r2SCAN predicts that SiGe (F-43m) with P on 6.25% of the Ge sites (1.5×10²¹ cm⁻³) (ordered alloy, periodic array of neutral dopants, at the undoped r2SCAN lattice, no spin-orbit coupling) (remark: not checked against measurements) has a ratio of doped to pristine band group velocity at the Fermi level, with supercell folding corrected for of 0.98, an unfolded-band spectral weight at k_F of 94 %, a P contribution to the band at the Fermi level of 6.7 % and a projected weight of the undoped band on the atom to be replaced, at the Fermi surface of 3.2 %.
TASK on r2SCAN geometries gives InGaZnO4 (R3m) with Zr on 11.1% of the Zn sites (1.4×10²¹ cm⁻³) (crystal with Ga and Zn in separate layers, periodic array of neutral dopants, at the undoped r2SCAN lattice, no spin-orbit coupling) (remark: not checked against measurements) a ratio of doped to pristine band group velocity at the Fermi level, with supercell folding corrected for of 1.01, an unfolded-band spectral weight at k_F of 96 %, a Zr contribution to the band at the Fermi level of 1.0 % and a projected weight of the undoped band on the atom to be replaced, at the Fermi surface of 1.1 %.
TASK on r2SCAN geometries gives heavily indium-doped β-Ga2O3 (C2/m) with dopants occupying 8.33% of the gallium sites (3.2×10²¹ atoms/cm³) (neutral dopants periodically arranged on sites with 6-fold oxygen coordination, undoped lattice constants from r2SCAN, SOC omitted) (remark: not checked against measurements) a doped-to-undoped conduction band velocity ratio at the filling level for one electron per dopant, corrected for supercell band folding of 1, an unfolded CB spectral weight at E_F assuming 1 e⁻ per dopant of 98 %, an In contribution to the conduction band at the energy reached by filling it with one electron per dopant of 5.5 % and a projected weight of the undoped conduction band on the atom to be replaced, at the level one electron per dopant would reach of 4.1 %.
HSE06 on r2SCAN geometries predicts that Cl-doped In2O3 (Ia-3, 9.5×10²⁰ cm⁻³, 2.08% of O sites substituted) (periodic dopants in the neutral charge state, lattice vectors of the r2SCAN-relaxed undoped host, spin-orbit effects omitted) (remark: not checked against measurements) has a ratio of doped to pristine band group velocity at the Fermi level, with supercell folding corrected for of 1.01, an unfolded-band spectral weight at k_F of 98 %, a Cl contribution to the band at the Fermi level of 1.0 % and a projected weight of the undoped band on the atom to be replaced, at the Fermi surface of 1.0 %.
HSE06 on r2SCAN geometries gives Ge (Fd-3m) with B on 1.56% of the Ge sites (6.8×10²⁰ cm⁻³) (periodic array of neutral dopants, at the undoped r2SCAN lattice, no spin-orbit coupling, conduction band edge taken at L) (remark: not checked against measurements) a ratio of doped to pristine band group velocity at the Fermi level, with supercell folding corrected for of 1, an unfolded-band spectral weight at k_F of 99 %, a B contribution to the band at the Fermi level of 1.1 % and a projected weight of the undoped band on the atom to be replaced, at the Fermi surface of 1.6 %.
TASK on r2SCAN geometries gives Te-substituted 4H-SiC (P63mc, 2.78% of C atoms replaced, dopant density 1.3×10²¹ cm⁻³) (periodic array of neutral dopants, site beside 4 Si (hexagonal), at the undoped r2SCAN lattice, site symmetry m, no spin-orbit coupling) (remark: not checked against measurements; another form is close in energy, and other methods may prefer it) a doped-to-undoped conduction band velocity ratio at the filling level for one electron per dopant, corrected for supercell band folding of 0.82, an unfolded CB spectral weight at E_F assuming 1 e⁻ per dopant of 60 %, a Te contribution to the conduction band at the energy reached by filling it with one electron per dopant of 4.9 % and a projected weight of the undoped conduction band on the atom to be replaced, at the level one electron per dopant would reach of 0.7 %.
TASK on r2SCAN geometries gives InAs (F-43m) with B on 3.12% of the In sites (5.6×10²⁰ cm⁻³) (periodic array of neutral dopants, at the undoped r2SCAN+rVV10 lattice, no spin-orbit coupling) (remark: not checked against measurements) a doped-to-undoped conduction band velocity ratio at the filling level for one electron per dopant, corrected for supercell band folding of 0.94, an unfolded CB spectral weight at E_F assuming 1 e⁻ per dopant of 80 %, a B contribution to the conduction band at the energy reached by filling it with one electron per dopant of 2.1 % and a projected weight of the undoped conduction band on the atom to be replaced, at the level one electron per dopant would reach of 1.8 %.
LAK on r2SCAN geometries gives InGaZnO4 (R3m) with Zr on 25% of the Ga sites (3.1×10²¹ cm⁻³) (crystal with Ga and Zn in separate layers, periodic array of neutral dopants, at the undoped r2SCAN lattice, no spin-orbit coupling) (remark: not checked against measurements) a ratio of doped to pristine band group velocity at the Fermi level, with supercell folding corrected for of 1.02, an unfolded-band spectral weight at k_F of 90 %, a Zr contribution to the band at the Fermi level of 2.0 % and a projected weight of the undoped band on the atom to be replaced, at the Fermi surface of 4.5 %.
TASK on r2SCAN geometries gives In2O3 (Ia-3) with Nb on 6.25% of the In sites (1.9×10²¹ cm⁻³) (periodic array of neutral dopants, site beside 6 O, at the undoped r2SCAN lattice, site symmetry 2, no spin-orbit coupling) (remark: not checked against measurements; another form is close in energy, and other methods may prefer it; the mass is rough, as the band is strongly mixed) a ratio of doped to pristine band group velocity at the Fermi level, with supercell folding corrected for of 0.79.
LAK on r2SCAN+rVV10 geometries predicts that Mo-site-doped 2H-MoSe2 (P63/mmc) with an atomic ratio Re/(Mo + Re) of 2% (3.2×10²⁰ cm⁻³) (layered crystal in bulk form, neutral dopant superlattice, r2SCAN+rVV10 cell parameters of the undoped host, SOC excluded) (remark: not checked against measurements) has a ratio of doped to pristine band group velocity at the Fermi level, with supercell folding corrected for of 0.99, an unfolded-band spectral weight at k_F of 93 %, a Re contribution to the band at the Fermi level of 4.3 % and a projected weight of the undoped band on the atom to be replaced, at the Fermi surface of 1.5 %.
r2SCAN predicts that β-Ga2O3 (C2/m) with F on 5.56% of the O sites (3.2×10²¹ cm⁻³) (periodic array of neutral dopants, site beside 3 Ga (1 of them tetrahedral), at the undoped r2SCAN lattice, site symmetry m, no spin-orbit coupling) (remark: not checked against measurements; another form is close in energy, and other methods may prefer it) has a ratio of doped to pristine band group velocity at the Fermi level, with supercell folding corrected for of 0.99, an unfolded-band spectral weight at k_F of 94 %, a F contribution to the band at the Fermi level of 3.2 % and a projected weight of the undoped band on the atom to be replaced, at the Fermi surface of 3.3 %.
LAK on r2SCAN geometries predicts that Si3Ge (P-4m2) with P on 6.25% of the Ge sites (7.5×10²⁰ cm⁻³) (ordered alloy, periodic array of neutral dopants, at the undoped r2SCAN lattice, no spin-orbit coupling) (remark: not checked against measurements) has a ratio of doped to pristine band group velocity at the Fermi level, with supercell folding corrected for of 0.98, an unfolded-band spectral weight at k_F of 96 %, a P contribution to the band at the Fermi level of 4.0 % and a projected weight of the undoped band on the atom to be replaced, at the Fermi surface of 1.6 %.
r2SCAN predicts that crystalline germanium (Fd-3m) with 2.0×10²⁰ cm⁻³ of phosphorus impurities occupying 0.463% of the lattice sites (periodic dopants in charge state q = 0, undoped lattice parameters from r2SCAN, w/o SOC, CB edge taken as E_c(L)) (remark: not checked against measurements) has a ratio of doped to pristine band group velocity at the Fermi level, with supercell folding corrected for of 0.98, an unfolded-band spectral weight at k_F of 94 %, a P contribution to the band at the Fermi level of 1.8 % and a projected weight of the undoped band on the atom to be replaced, at the Fermi surface of 0.5 %.
r2SCAN gives the F-43m InAs host with tin incorporated at 1.56% of the indium lattice positions (2.8×10²⁰ cm⁻³) (periodic impurity array (q = 0), undoped r2SCAN+rVV10 latt. params., w/o SOC) (remark: not checked against measurements) a ratio of doped to pristine band group velocity at the Fermi level, with supercell folding corrected for of 0.95, an unfolded-band spectral weight at k_F of 89 %, a Sn contribution to the band at the Fermi level of 6.7 % and a projected weight of the undoped band on the atom to be replaced, at the Fermi surface of 1.0 %.
LAK on r2SCAN geometries predicts that B-doped diamond (Fd-3m) with [B] = 2.8×10²¹ cm⁻³ (1.56 at.% on C sites) (periodic dopants in the neutral charge state, lattice vectors of the r2SCAN-relaxed undoped host, spin-orbit effects omitted) (remark: not checked against measurements) has a ratio of doped to pristine band group velocity at the Fermi level, with supercell folding corrected for of 0.98, an unfolded-band spectral weight at k_F of 90 %, a B contribution to the band at the Fermi level of 5.5 % and a projected weight of the undoped band on the atom to be replaced, at the Fermi surface of 1.6 %.
LAK on r2SCAN geometries predicts that SnO2 (P42/mnm) doped on the O site at an atomic ratio S/(S+O) of 3.12% (1.7×10²¹ cm⁻³) (periodic array of neutral dopants, at the undoped r2SCAN lattice, site symmetry m, no spin-orbit coupling) (remark: not checked against measurements; another form is close in energy, and other methods may prefer it) has a doped-to-undoped conduction band velocity ratio at the filling level for one electron per dopant, corrected for supercell band folding of 0.97, an unfolded CB spectral weight at E_F assuming 1 e⁻ per dopant of 95 %, a S contribution to the conduction band at the energy reached by filling it with one electron per dopant of 2.0 % and a projected weight of the undoped conduction band on the atom to be replaced, at the level one electron per dopant would reach of 1.4 %.
HSE06 on r2SCAN geometries predicts that SnO2 (P42/mnm) with As on 6.25% of the Sn sites (1.7×10²¹ cm⁻³) (periodic array of neutral dopants, at the undoped r2SCAN lattice, no spin-orbit coupling) (remark: not checked against measurements; the mass is rough, as the band is strongly mixed) has a ratio of doped to pristine band group velocity at the Fermi level, with supercell folding corrected for of 1.
TASK on r2SCAN geometries predicts that InGaZnO4 (R3m) doped with magnesium to 7.7×10²⁰ atoms/cm³ (6.25% of the zinc sites) (periodically doped crystal, Ga and Zn segregated by layer, neutral dopants, cell held at the pristine r2SCAN size and shape, no spin-orbit interaction) (remark: not checked against measurements) has a doped-to-undoped conduction band velocity ratio at the filling level for one electron per dopant, corrected for supercell band folding of 0.99, an unfolded CB spectral weight at E_F assuming 1 e⁻ per dopant of 100 %, a Mg contribution to the conduction band at the energy reached by filling it with one electron per dopant of 0.1 % and a projected weight of the undoped conduction band on the atom to be replaced, at the level one electron per dopant would reach of 0.5 %.
HSE06 on r2SCAN geometries predicts that Si (Fd-3m) with Ga on 1.85% of the Si sites (9.2×10²⁰ cm⁻³) (periodic array of neutral dopants, at the undoped r2SCAN lattice, no spin-orbit coupling) (remark: not checked against measurements) has a ratio of doped to pristine band group velocity at the Fermi level, with supercell folding corrected for of 1, an unfolded-band spectral weight at k_F of 87 %, a Ga contribution to the band at the Fermi level of 8.4 % and a projected weight of the undoped band on the atom to be replaced, at the Fermi surface of 1.9 %.
r2SCAN predicts that 3C-SiC:Te (F-43m, [Te] = 1.5×10²¹ cm⁻³, 3.12% of Si sites) (regular array of uncharged dopant atoms, r2SCAN-optimized cell of the undoped host, site point group -43m, spin-orbit effects omitted) (remark: not checked against measurements; another form is close in energy, and other methods may prefer it) has a ratio of doped to pristine band group velocity at the Fermi level, with supercell folding corrected for of 0.96, an unfolded-band spectral weight at k_F of 84 %, a Te contribution to the band at the Fermi level of 18 % and a projected weight of the undoped band on the atom to be replaced, at the Fermi surface of 2.2 %.
HSE06 on r2SCAN geometries predicts that InGaZnO4 (R3m) with Hf on 25% of the Zn sites (3.1×10²¹ cm⁻³) (crystal with Ga and Zn in separate layers, periodic array of neutral dopants, at the undoped r2SCAN lattice, no spin-orbit coupling) (remark: not checked against measurements) has a ratio of doped to pristine band group velocity at the Fermi level, with supercell folding corrected for of 1.05, an unfolded-band spectral weight at k_F of 93 %, a Hf contribution to the band at the Fermi level of 2.5 % and a projected weight of the undoped band on the atom to be replaced, at the Fermi surface of 2.0 %.
HSE06 on r2SCAN geometries predicts that Sn-substituted 4H-SiC (P63mc, dopant concentration 7.6×10²⁰ cm⁻³, 1.56% of C positions) (neutral dopants periodically arranged on hexagonal sites (4 Si neighbors, symmetry 3m), undoped lattice constants from r2SCAN, SOC omitted) (remark: not checked against measurements; another form is close in energy, and other methods may prefer it) has a doped-to-undoped conduction band velocity ratio at the filling level for one electron per dopant, corrected for supercell band folding of 0.98, an unfolded CB spectral weight at E_F assuming 1 e⁻ per dopant of 96 %, a Sn contribution to the conduction band at the energy reached by filling it with one electron per dopant of 2.9 % and a projected weight of the undoped conduction band on the atom to be replaced, at the level one electron per dopant would reach of 0.3 %.
r2SCAN gives ZnO (space group P6_3mc) doped with 8.8×10²⁰ cm⁻³ of Zr replacing 2.08% of the Zn atoms (periodic dopants in the neutral charge state, lattice vectors of the r2SCAN-relaxed undoped host, spin-orbit effects omitted) (remark: not checked against measurements) a ratio of doped to pristine band group velocity at the Fermi level, with supercell folding corrected for of 0.99, an unfolded-band spectral weight at k_F of 97 %, a Zr contribution to the band at the Fermi level of 0.9 % and a projected weight of the undoped band on the atom to be replaced, at the Fermi surface of 0.9 %.
HSE06 on r2SCAN geometries gives the F-43m InAs host with sulfur incorporated at 3.12% of the arsenic lattice positions (5.6×10²⁰ cm⁻³) (periodic impurity array (q = 0), undoped r2SCAN+rVV10 latt. params., w/o SOC) (remark: not checked against measurements) a ratio of doped to pristine band group velocity at the Fermi level, with supercell folding corrected for of 0.98, an unfolded-band spectral weight at k_F of 92 %, a S contribution to the band at the Fermi level of 1.9 % and a projected weight of the undoped band on the atom to be replaced, at the Fermi surface of 1.2 %.